Computed values

the RhF4 adsorbate on the Al/Rh-terminated RhAl(110) facet was studied in RPBE//rev-vdW-DF2 (remark: the same calculation in rev-vdW-DF2 missed its lab check on binding energies), where its ΔG of adsorption at 200 °C and a pressure of 10 Pa, harmonic adsorbate model equals -3.75 eV, its ΔG of adsorption at 300 °C and a pressure of 10 Pa, harmonic adsorbate model equals -3.46 eV and its ΔG of adsorption at 400 °C and a pressure of 10 Pa, harmonic adsorbate model equals -3.17 eV.

Within optB88-vdW//rev-vdW-DF2, CH3 adsorbed on the Ru(0001) surface (remark: the same calculation in rev-vdW-DF2 missed its lab check on binding energies) is found to have a ΔG of adsorption at 200 °C and a pressure of 10 Pa, harmonic adsorbate model of -1.12 eV, a ΔG of adsorption at 300 °C and a pressure of 10 Pa, harmonic adsorbate model of -0.87 eV and a ΔG of adsorption at 400 °C and a pressure of 10 Pa, harmonic adsorbate model of -0.63 eV.

adsorbed Al(CH3CH(CH2)CH3)Cl2 on the Al-terminated (110) facet of Al3Ta was studied in rev-vdW-DF2 (remark: this method missed its lab check on binding energies), where its ΔG of adsorption at 200 °C and a pressure of 10 Pa, harmonic adsorbate model equals -0.75 eV, its ΔG of adsorption at 300 °C and a pressure of 10 Pa, harmonic adsorbate model equals -0.46 eV and its ΔG of adsorption at 400 °C and a pressure of 10 Pa, harmonic adsorbate model equals -0.18 eV.

Sc(N(CH3)2)3 adsorbed on Al/Sc-terminated Al3Sc(111) was studied in rev-vdW-DF2 (remark: this method missed its lab check on binding energies), where its ΔG of adsorption at 200 °C and a pressure of 10 Pa, harmonic adsorbate model equals -1.16 eV, its ΔG of adsorption at 300 °C and a pressure of 10 Pa, harmonic adsorbate model equals -0.83 eV and its ΔG of adsorption at 400 °C and a pressure of 10 Pa, harmonic adsorbate model equals -0.51 eV.

CH3CHCH2 adsorbed on N/Ti-terminated TiN(100) was studied in r2SCAN+rVV10//rev-vdW-DF2 (remark: the same calculation in rev-vdW-DF2 missed its lab check on binding energies), where its ΔG of adsorption at 200 °C and a pressure of 10 Pa, harmonic adsorbate model equals 0.56 eV, its ΔG of adsorption at 300 °C and a pressure of 10 Pa, harmonic adsorbate model equals 0.80 eV and its ΔG of adsorption at 400 °C and a pressure of 10 Pa, harmonic adsorbate model equals 1.04 eV.

Within rev-vdW-DF2, MoOI adsorbed on Mo(321) (remark: this method missed its lab check on binding energies) is found to have a ΔG of adsorption at 200 °C and a pressure of 10 Pa, harmonic adsorbate model of -6.07 eV, a ΔG of adsorption at 300 °C and a pressure of 10 Pa, harmonic adsorbate model of -5.77 eV and a ΔG of adsorption at 400 °C and a pressure of 10 Pa, harmonic adsorbate model of -5.48 eV.

Al(CH3)3 adsorbed on the Ni(111) surface was studied in optB88-vdW//rev-vdW-DF2 (remark: the same calculation in rev-vdW-DF2 missed its lab check on binding energies; some starts fell apart, so it may be short-lived), where its ΔG of adsorption at 200 °C and a pressure of 10 Pa, harmonic adsorbate model equals -0.11 eV, its ΔG of adsorption at 300 °C and a pressure of 10 Pa, harmonic adsorbate model equals 0.16 eV and its ΔG of adsorption at 400 °C and a pressure of 10 Pa, harmonic adsorbate model equals 0.43 eV.

the HCN adsorbate on the Al/Co-terminated CoAl(110) facet was studied in optB88-vdW//rev-vdW-DF2 (remark: the same calculation in rev-vdW-DF2 missed its lab check on binding energies), where its ΔG of adsorption at 200 °C and a pressure of 10 Pa, harmonic adsorbate model equals -0.91 eV, its ΔG of adsorption at 300 °C and a pressure of 10 Pa, harmonic adsorbate model equals -0.65 eV and its ΔG of adsorption at 400 °C and a pressure of 10 Pa, harmonic adsorbate model equals -0.39 eV.

Within r2SCAN+rVV10//rev-vdW-DF2, Ni(Me-amd)2 adsorbed on Ni-terminated δ-Ni2Si(100) (axes b < a < c) (Me-amd: N,N'-dimethylacetamidinate) (remark: the same calculation in rev-vdW-DF2 missed its lab check on binding energies) is found to have a ΔG of adsorption at 200 °C and a pressure of 10 Pa, harmonic adsorbate model of -2.88 eV, a ΔG of adsorption at 300 °C and a pressure of 10 Pa, harmonic adsorbate model of -2.52 eV and a ΔG of adsorption at 400 °C and a pressure of 10 Pa, harmonic adsorbate model of -2.17 eV.

Within RPBE//rev-vdW-DF2, PH3/MoSi2(110) (tetragonal phase, Mo/Si-terminated) (remark: the same calculation in rev-vdW-DF2 missed its lab check on binding energies) is found to have a ΔG of adsorption at 200 °C and a pressure of 10 Pa, harmonic adsorbate model of 0.15 eV, a ΔG of adsorption at 300 °C and a pressure of 10 Pa, harmonic adsorbate model of 0.37 eV and a ΔG of adsorption at 400 °C and a pressure of 10 Pa, harmonic adsorbate model of 0.59 eV.

WO2 adsorbed on the W(110) surface was studied in optB88-vdW//rev-vdW-DF2 (remark: the same calculation in rev-vdW-DF2 missed its lab check on binding energies), where its ΔG of adsorption at 200 °C and a pressure of 10 Pa, harmonic adsorbate model equals -4.97 eV, its ΔG of adsorption at 300 °C and a pressure of 10 Pa, harmonic adsorbate model equals -4.69 eV and its ΔG of adsorption at 400 °C and a pressure of 10 Pa, harmonic adsorbate model equals -4.41 eV.

HF adsorbed on Ir(111) was studied in rev-vdW-DF2 (remark: this method missed its lab check on binding energies), where its ΔG of adsorption at 200 °C and a pressure of 10 Pa, harmonic adsorbate model equals 0.72 eV, its ΔG of adsorption at 300 °C and a pressure of 10 Pa, harmonic adsorbate model equals 0.89 eV and its ΔG of adsorption at 400 °C and a pressure of 10 Pa, harmonic adsorbate model equals 1.07 eV.

Within rev-vdW-DF2, SiHF3 adsorbate on the silicon-terminated (111) face of TiSi2 in the C54 structure (remark: this method missed its lab check on binding energies; a pose with a barely broken bond is lower; some starts fell apart, so it may be short-lived) is found to have a ΔG of adsorption at 200 °C and a pressure of 10 Pa, harmonic adsorbate model of 0.90 eV, a ΔG of adsorption at 300 °C and a pressure of 10 Pa, harmonic adsorbate model of 1.12 eV and a ΔG of adsorption at 400 °C and a pressure of 10 Pa, harmonic adsorbate model of 1.33 eV.

Within r2SCAN+rVV10//rev-vdW-DF2, CH3CCC(CH3)O adsorbed on Ru/Si-terminated CsCl-type RuSi(110) (remark: the same calculation in rev-vdW-DF2 missed its lab check on binding energies) is found to have a ΔG of adsorption at 200 °C and a pressure of 10 Pa, harmonic adsorbate model of -1.12 eV, a ΔG of adsorption at 300 °C and a pressure of 10 Pa, harmonic adsorbate model of -0.79 eV and a ΔG of adsorption at 400 °C and a pressure of 10 Pa, harmonic adsorbate model of -0.46 eV.

NO(ads) on the mixed Ni–Si termination of NiSi(010) (unit cell edges b < a < c) was studied in r2SCAN+rVV10//rev-vdW-DF2 (remark: the same calculation in rev-vdW-DF2 missed its lab check on binding energies), where its ΔG of adsorption at 200 °C and a pressure of 10 Pa, harmonic adsorbate model equals -1.49 eV, its ΔG of adsorption at 300 °C and a pressure of 10 Pa, harmonic adsorbate model equals -1.23 eV and its ΔG of adsorption at 400 °C and a pressure of 10 Pa, harmonic adsorbate model equals -0.97 eV.

Within r2SCAN+rVV10//rev-vdW-DF2, Ti(N(CH3)2)4 adsorbed on a (110)-oriented, aluminum-terminated Al3Ti substrate (remark: the same calculation in rev-vdW-DF2 missed its lab check on binding energies) is found to have a ΔG of adsorption at 200 °C and a pressure of 10 Pa, harmonic adsorbate model of 0.23 eV, a ΔG of adsorption at 300 °C and a pressure of 10 Pa, harmonic adsorbate model of 0.61 eV and a ΔG of adsorption at 400 °C and a pressure of 10 Pa, harmonic adsorbate model of 0.99 eV.